DFT results

Task: estimate the r2SCAN+rVV10 result for the reaction Ta-O + HF → Ta-F + H-O of one molecule with one Ta-O bond in non-crystalline Ta₂O₅ (molecular precursor state at one 139° Ta–O–Ta bridge selected for a low transition state, bond to be broken 2.06 Å, 5 O on the attacked Ta, 2 Ta on the leaving O) (remark: a learned potential made the glass; other bonds change too).
Answer: distance from the attacked Ta to the leaving O 2.07 Å, distance from the attacked Ta to the molecule's F 2.99 Å, distance from the molecule's F to the transferred H 0.99 Å and distance from the leaving O to the transferred H 2.48 Å